Simulation summary

Crystal & Case & Method & Remark & Result \\
\hline
amorphous InGaZnO$_{4}$ cooled from the melt at 270 K/ps & H atom (neighbours In at 1.88 Å (which has 5 O), Ga at 2.08 Å (3 O), In at 2.32 Å (3 O); nearest O at 2.72 and 2.74 Å) at an O vacancy holding one H (charge 0; as H on metal; the missing O was bonded to 2 In and 1 Ga; nearest metals In at 2.0 Å, In at 2.1 Å, Ga at 2.2 Å, Ga at 3.4 Å and In at 3.5 Å) & HSE06 on r2SCAN geometries & not checked against measurements; a learned potential made the glass; the structure isn't a minimum in HSE06; this form is never the stable one in HSE06 & isotropic ¹H hyperfine coupling 173 MHz; principal ¹H hyperfine value (smallest in size) 166 MHz; principal ¹H hyperfine value (middle in size) 166 MHz; principal ¹H hyperfine value (largest in size) 187 MHz \\
amorphous In-Ga-Zn oxide (In:Ga:Zn = 3:1:2) & H atom (neighbours In at 1.93 Å (which has 5 O), In at 2.05 Å (4 O); nearest O at 2.56 and 2.58 Å) at an O vacancy with one H 2.2 Å away (charge 0; as H on metal; the missing O was bonded to 2 In and 1 Ga; the metals nearest to the vacant site are Ga at 1.7 Å, In at 2.0 Å, In at 2.4 Å, Ga at 3.4 Å and Zn at 3.5 Å) & r2SCAN meta-GGA & not checked against measurements; a learned potential made the glass; this form is never the stable one in HSE06 & isotropic ¹H hyperfine coupling 125 MHz; principal ¹H hyperfine value (smallest in size) 120 MHz; principal ¹H hyperfine value (middle in size) 121 MHz; principal ¹H hyperfine value (largest in size) 132 MHz \\
amorphous GaZnO_x (Ga/Zn = 1/2) & H that isn't a hydroxyl's at an O vacancy holding one H (charge 0; with one electron trapped on metals) & LAK on r2SCAN geometries & not checked against measurements; a learned potential made the glass; such forms are almost never the stable ones; some sites may ionize in a larger cell; some sites aren't minima in HSE06 & isotropic ¹H hyperfine coupling (mean over 24 sites) 56 MHz; isotropic ¹H hyperfine coupling (lowest of 24 sites) -1.0 MHz; isotropic ¹H hyperfine coupling (highest of 24 sites) 265 MHz; scatter (1σ) of the isotropic ¹H hyperfine coupling (over 24 sites) 68 MHz; isotropic ¹H hyperfine coupling (mean over the 4 sites where it's bonded to 1 Ga) 56 MHz; isotropic ¹H hyperfine coupling (mean over the 11 sites where it's bonded to 1 Ga and 1 Zn) 35 MHz \\
amorphous In-Zn oxide (In:Zn = 2:1) & H atom (neighbours Zn at 1.73 Å (which has 4 O), In at 1.83 Å (4 O); nearest O at 2.24 and 2.63 Å) at an O vacancy with one H 2.6 Å away (charge 0; as H on metal; the missing O was bonded to 3 In and 1 Zn; the metals nearest to the vacant site are In at 1.8 Å, Zn at 1.9 Å, In at 2.2 Å, In at 2.7 Å and In at 3.4 Å) & r2SCAN meta-GGA & not checked against measurements; a learned potential made the glass; the structure isn't a minimum in HSE06; it may ionize in a larger cell; this form is never the stable one in HSE06 & isotropic ¹H hyperfine coupling 53 MHz; principal ¹H hyperfine value (smallest in size) 51.9 MHz; principal ¹H hyperfine value (middle in size) 52.2 MHz; principal ¹H hyperfine value (largest in size) 55.0 MHz \\
amorphous oxide with a metal composition of In:Ga:Zn = 3:2:1 & H atom (neighbours Zn at 1.74 Å (which has 4 O), In at 1.94 Å (4 O); nearest O at 2.72 and 2.81 Å) at an O vacancy holding one H (charge 0; as H on metal; the missing O was bonded to 2 In, 1 Ga and 1 Zn; nearest metals Zn at 1.9 Å, Ga at 2.0 Å, In at 2.5 Å, In at 3.0 Å and In at 3.6 Å) & HSE06 on r2SCAN geometries & not checked against measurements; a learned potential made the glass; it may ionize in a larger cell; this form is never the stable one in HSE06 & isotropic ¹H hyperfine coupling 77 MHz; principal ¹H hyperfine value (smallest in size) 71.0 MHz; principal ¹H hyperfine value (middle in size) 73.0 MHz; principal ¹H hyperfine value (largest in size) 86.0 MHz \\
amorphous GaZnO_x (Ga/Zn = 1/1) & H atom (neighbours Zn at 1.67 Å (which has 3 O), Zn at 1.68 Å (3 O); nearest O at 2.52 and 2.65 Å) at an O vacancy holding one H (charge 0; as H on metal; the missing O was bonded to 1 Ga and 3 Zn; nearest metals Zn at 1.7 Å, Zn at 2.0 Å, Ga at 2.2 Å, Zn at 2.7 Å and Zn at 3.0 Å) & r2SCAN meta-GGA & not checked against measurements; a learned potential made the glass; it may ionize in a larger cell; this form is never the stable one in HSE06 & isotropic ¹H hyperfine coupling 29.6 MHz; principal ¹H hyperfine value (smallest in size) 28.2 MHz; principal ¹H hyperfine value (middle in size) 28.4 MHz; principal ¹H hyperfine value (largest in size) 32.2 MHz \\